DFT results

Compound  Space group  System  Theory  Remark  Defect formation enthalpy ΔH_f [eV]
Ag-Al compound Ag6Al  R-3, no. 148  neutral aluminum vacancy (V_Al), 28-atom supercell, Al-rich conditions  PBEsol  -  1.49
Ta-Ir compound TaIr7  Fm-3m, no. 225  neutral iridium vacancy (V_Ir) (next to 10 Ir and 2 Ta), 32-atom supercell, Ta-rich conditions  PBEsol  doubtful  2.16
Ti-Ni-Al compound Ti6Ni7Al16  Fm-3m, no. 225  neutral nickel on the aluminum site (Ni_Al) (12-fold site), 29-atom supercell, referenced to the pure elements  AM05  doubtful: it includes the strain energy of another functional's geometry  0.32
ordered Ga0.2Al0.8P0.8Sb0.2  Cm, no. 8  neutral phosphorus vacancy (V_P) (site 1 of 4), 30-atom supercell, referenced to the pure elements  PBEsol+D3(BJ)  doubtful: it includes the strain energy of another functional's geometry  3.87
Ti4AlAsN2  P-6m2  neutral N vacancy, 32-atom cell, from the pure elements  PET-OMat-S (machine-learned potential)  -  4.17
Zr-Pt-Al compound ZrPtAl  P-62c, no. 190  neutral xenon in an interstitial position (Xe_i), 36-atom supercell, referenced to the pure elements  r²SCAN  -  10.91
chromium gold gallium carbide (Cr4AuGaC2)  P-6m2, no. 187  neutral chromium vacancy (V_Cr) (site 2 of 2), 32-atom supercell, referenced to the pure elements  PBEsol  -  1.57
Ni7Zn  Fm-3m  neutral Zn-on-Ni antisite (next to 10 Ni and 2 Zn), 32-atom cell, Ni-rich  r²SCAN  doubtful  0.16
strontium copper zinc silicide (Sr2Cu4ZnSi3)  P-4m2, no. 115  neutral native copper interstitial (Cu_i), 30-atom supercell, referenced to the pure elements  PBEsol  -  1.41
Nb-Rh compound NbRh7  Fm-3m, no. 225  neutral carbon in an interstitial position (C_i), 32-atom supercell, Nb-rich conditions  PBEsol  -  0.77
ordered PtS0.5Se1.25Te0.25  P3m1, no. 156  neutral platinum vacancy (V_Pt) (site 3 of 4), 36-atom supercell, referenced to the pure elements  rVV10  -  2.89
La-Rh-Au-Ga compound La2Rh3AuGa4  P-4m2, no. 115  neutral rhodium vacancy (V_Rh) (4-fold site), 30-atom supercell, referenced to the pure elements  r2SCAN+SOC  doubtful: it includes the strain energy of another functional's geometry  1.07
barium silicide (BaSi2)  P4332, no. 212  neutral native barium interstitial (Ba_i), 24-atom supercell, Si-rich conditions  r²SCAN  -  5.05
LaPt2AlSi  P4/nmm  neutral Al-on-Pt antisite (5-fold site), 40-atom cell, from the pure elements  HSE06  doubtful: it includes the strain energy of another functional's geometry  1.75
barium platinum silicide (BaPtSi3)  I4mm, no. 107  neutral platinum vacancy (V_Pt), 25-atom supercell, referenced to the pure elements  r2SCAN+rVV10  doubtful: it includes the strain energy of another functional's geometry  3.38
Sn2GeS3Se3  P3m1, no. 156  neutral sulfur on the germanium site (S_Ge), 36-atom supercell, referenced to the pure elements  rVV10  -  1.23
W7Mo5  Cmmm  neutral W vacancy (site 1 of 3), 24-atom cell, Mo-rich  r²SCAN  -  3.68
Ca-La-Co compound CaLaCo4  F-43m, no. 216  neutral lanthanum on the calcium site (La_Ca), 24-atom supercell, referenced to the pure elements  PBEsol  -  -0.65
La-Ru compound LaRu  P63/mmc, no. 194  neutral oxygen in an interstitial position (O_i), 32-atom supercell, referenced to the pure elements  HSE06  doubtful: it includes the strain energy of another functional's geometry  -3.53
Y-Rh-Pt compound YRhPt  Imma, no. 74  neutral rhodium on the platinum site (Rh_Pt), 36-atom supercell, referenced to the pure elements  PBEsol  doubtful: it relaxed to a cell whose proportions differ from the given one's by over 8%  0.55
ordered Mg0.125Cd0.625Hg0.25Te  Pm, no. 6  neutral tellurium vacancy (V_Te) (site 1 of 8), 32-atom supercell, referenced to the pure elements  PET-OMat-S (machine-learned potential)  -  0.10
Au-Ag-Sn compound AuAg2Sn  P4/mmm, no. 123  neutral gold on the silver site (Au_Ag), 32-atom supercell, referenced to the pure elements  mBEEF  doubtful: it includes the strain energy of another functional's geometry  0.02
SmSF  P4/nmm, no. 129  neutral samarium vacancy (V_Sm), 24-atom supercell, referenced to the pure elements  PBEsol  -  8.39
strontium cobalt nitride (SrCo2N2)  I4/mcm, no. 140  neutral boron in an interstitial position (B_i), 30-atom supercell, referenced to the pure elements  optB88-vdW  doubtful: it includes the strain energy of another functional's geometry  0.86
iridium boride (Ir2B3)  P63/mmc, no. 194  neutral boron vacancy (V_B) (6-fold site), 70-atom supercell, Ir-rich conditions  MACE-MPA-0 (machine-learned potential)  doubtful: it relaxed to a cell whose proportions differ from the given one's by over 8%  -0.16
lanthanum platinum antimonide (LaPt5Sb)  P-1, no. 2  neutral antimony on the platinum site (Sb_Pt) (site 1 of 5), 42-atom supercell, referenced to the pure elements  PET-MAD-S 1.6 (machine-learned potential)  -  -0.02
perovskite KVF3  Pm-3m  neutral F vacancy, 40-atom cell, from the pure elements  r2SCAN+rVV10  not the ground state  6.37
Cd3S2Se  Immm, no. 71  neutral hydrogen in an interstitial position (H_i), 30-atom supercell, referenced to the pure elements  r²SCAN  -  0.94
SrBaGeO4  P21/m, no. 11  neutral native oxygen interstitial (O_i), 28-atom supercell, referenced to the pure elements  SevenNet-l3i5 (machine-learned potential)  -  0.78
yttrium scandium aluminum nitride (YSc4AlN6)  Cm, no. 8  neutral yttrium on the scandium site (Y_Sc) (site 2 of 4), 24-atom supercell, referenced to the pure elements  LDA  doubtful: it includes the strain energy of another functional's geometry  0.76
francium sodium thallium chloride (Fr2NaTlCl6)  Fm-3m, no. 225  neutral thallium on the francium site (Tl_Fr), 40-atom supercell, referenced to the pure elements  r²SCAN  -  2.51
InSb2Se3  P-3m1  neutral Sb interstitial, 48-atom cell, from the pure elements  MS1  doubtful: it includes the strain energy of another functional's geometry  2.05